{"compound": "face-centered cubic Ir", "system": "(111) surface", "method": "RPBE", "RPBE-calculated oxygen adsorption energy ΔE_O* [eV]": 0.93, "DFT-RPBE CO adsorption energy [eV]": -1.72, "difference in adsorption energy (O minus CO) calculated with the RPBE functional [eV]": 2.64}